## TaRuFeAl(110) surface (F-43m), 12.7 Å slab
GGA-PBEsol results
E_vac − E_F: 4.67 eV

## Ta4InSe4S4(001) surface (F-43m), 10.4 Å slab
TM results
E_vac − E_F: 4.57 eV

## Hf2Ni2Ga, (101)-oriented film, ~12 Å thick, indexed on the ordered crystal's axes
HSE06 results
E_vac − E_F: 3.53 eV

## Au5Cu4Ga2 (C2/m), (100) surface, 12.8 Å film
GAM results
E_vac − E_F: 4.44 eV

## Ca3ZrPd4(110) surface (P4/mmm), 12.0 Å slab
r²SCAN results
E_vac − E_F: 3.21 eV

## InNiBi(110) surface (F-43m), 9.0 Å slab
LDA results
E_vac − E_F: 4.29 eV

## GaAlAsSb (Cm), (010) surface, 8.0 Å film
r2SCAN+D3(BJ) results
E_vac − E_F: 4.66 eV

## FeCo5(10-10) surface (P-62m), 11.1 Å slab
HSE06 results
remark: doubtful: the cells may be in different spin or electronic states, so their differences needn't come from the stated change
E_vac − E_F: 4.46 eV

## Pd2InSb(100) surface (P2_1/c), 7.9 Å slab
HSE06 results
E_vac − E_F: 4.27 eV

## VPd (P4/mmm), (110) surface, 3.8 Å film
HSE06 results
E_vac − E_F: 4.39 eV

## SrRuIrGa2(100) surface (I-4m2), 12.7 Å slab
r2SCAN+SOC results
E_vac − E_F: 3.94 eV

## MnNi5(10-10) surface (P-62m), 11.1 Å slab
optB88-vdW results
E_vac − E_F: 4.18 eV